Formula & System & Theory & Remark & Vertical ionization energy [eV] & Adiabatic ionisation potential (AIP) [eV] \\
\hline
gaseous AlMe2(OEt) & name: ethoxodimethylaluminium & PBE0-D3(BJ)//ωB97X-D3(BJ) & not checked against measurements & 9.33 & 8.81 \\